At the WC level, MgCdZn2Se2S2 (space group C2) (remark: doubtful: it includes the strain energy of another functional's geometry) shows a MgCdZn₂Se₄–MgCdZn₂S₄ mixing energy (I4̄2m endmembers as reference) of 3.882 meV/atom.